Computed values

K2NaLiCu4Se4 [C2/m] was studied in DFT (r2SCAN) (remark: doubtful: the cell and its end members may not have kept one structure), where its E_mix (ref. KNaCu2Se2 and KLiCu2Se2, both P-3m1) equals 9.857 meV per atom.